Compound; System; Theory; Remark; Result
a free-standing (110) film of 8 cation layers cut from polar orthorhombic (Pca21) HfO2; polar axis c, at -1.5% biaxial strain, bare; one-shot HSE06 on r²SCAN+rVV10 orbitals and geometries; "not checked against measurements; the k-mesh can miss a band edge"; "ionization energy averaged over both surfaces 6.45 eV; χ (mean of both faces) 1.36 eV; computed energy gap (counting any surface states) 5.08 eV"
substrate-free ZrO2 film 6 cation layers thick, cut parallel to the (001) plane of the monoclinic P21/c crystal; bare surfaces; r²SCAN+rVV10; "not checked against measurements; the k-mesh can miss a band edge"; "ionization energy averaged over both surfaces 7.32 eV; χ (mean of both faces) 3.37 eV; computed energy gap (counting any surface states) 3.96 eV"
substrate-free Hf0.5Zr0.5O2 film 8 cation layers thick, cut parallel to the (011) plane of the monoclinic P21/c crystal; Hf/Zr/Hf/Zr plane sequence, bare faces; r²SCAN+rVV10; "the same calculation in HSE06 missed its lab check; the k-mesh can miss a band edge"; ionisation energy from the bulk band edge (mean of both faces) 6.31 eV
free-standing brookite TiO2(010) slab with 5 cation layers; indexing cell: 9.2 × 5.4 × 5.1 Å, adsorbates: none; one-shot HSE06 on r²SCAN+rVV10 orbitals and geometries; "this method missed its lab check; the k-mesh can miss a band edge"; ionisation energy from the bulk band edge (mean of both faces) 8.11 eV
free-standing (110) film of 8 cation layers cut from zinc blende (F-43m) AlN; indexing cell: 4.4 × 4.4 × 4.4 Å, adsorbates: none; one-shot HSE06 on r²SCAN+rVV10 orbitals and geometries; "this method missed its lab check; the k-mesh can miss a band edge"; ionisation energy from the bulk band edge (mean of both faces) 7.04 eV